r2SCAN+rVV10 run on Cmcm V2B3(010) on Pnma SrHfO3(010) (remark: this method failed a lab check: work of separation) finished: W_sep = 3.44 J m-2
r2SCAN run on MnFeCoPt (F-43m) finished: modulus of elasticity in shear = 83 GPa, modulus of elasticity in tension = 216 GPa
r2SCAN+rVV10 run on RhTe (10-10) (P63/mmc) on top of BAs (110) (F-43m) (remark: this method failed a lab check: work of separation) finished: W_sep = 1.12 J m-2
a dielectric-dependent hybrid + spin-orbit coupling run on junction between AgSbO3 and AgNbO3, (001) orientation, at the in-plane lattice constant of SrTiO3 finished: barrier height for holes going from AgSbO3 to AgNbO3 = -0.193 eV, computed energy gap of AgSbO3 = 0.999 eV, computed energy gap of AgNbO3 = 2.18 eV
r2SCAN run on Tc4N (P2/m) finished: mean atomic volume = 12.6 A^3/atom
r2SCAN+rVV10 run on TiC (100) (Fm-3m) on top of BaSnO3 (100) (Pm-3m), lattice match 2 (remark: this method failed a lab check: work of separation) finished: W_sep = 1.29 J m-2
r2SCAN+rVV10 with HSE06 band edges run on Ge2Sb2Te5 (0001) (P-3m1) on BaMg2Sb2 (0001) (P-3m1) finished: barrier height for holes going from Ge2Sb2Te5 to BaMg2Sb2 = -0.373 eV, barrier height for electrons going from BaMg2Sb2 to Ge2Sb2Te5 = -1.21 eV
r2SCAN+rVV10 with HSE06 band edges run on MoSTe/GaS heterobilayer finished: barrier height for electrons going from GaS to MoSTe = 0.262 eV
r2SCAN+rVV10 run on Sb (0001) (R-3m) on top of PbF2 (111) (Fm-3m), lattice match 2 (remark: this method failed a lab check: work of separation) finished: W_sep = 0.264 J m-2
r2SCAN+rVV10 with HSE06 band edges run on CdF2 (110) (Fm-3m) on CuInS2 (110) (I-42d) finished: barrier height for holes going from CdF2 to CuInS2 = -4.04 eV, barrier height for electrons going from CuInS2 to CdF2 = -0.00444 eV
r2SCAN+rVV10 with HSE06 band edges run on C (100) (Fd-3m) with a Cr3C2 (001) (Pnma) overlayer (remark: this method failed a lab check: a barrier's change between two metals on one substrate) finished: n-type barrier height = 3.91 eV, p-type barrier height = 1.39 eV
r2SCAN run on SiO2 (I-42d) finished: E_f = -3.02 eV per atom [observed: SiO2 (α): formation enthalpy -910.7 kJ/mol (single crystal, 298.15 K, calorimetry)]